{"compound": "1T-stannic sulfide", "system": "+0.8% uniaxial deformation along [11-20]", "method": "HSE06+D3(BJ)", "calculated band gap [eV]": 2.3, "measured": "unstrained SnS2 (CdI2 type, P-3m1): band gap 2.22 eV (single crystal, 300 K, indirect, allowed transitions, optical absorption)"}
{"compound": "BaBi2ZrO6", "space_group": "R-3", "system": "at 4.5 GPa", "method": "WC", "calculated band gap [eV]": 2.2}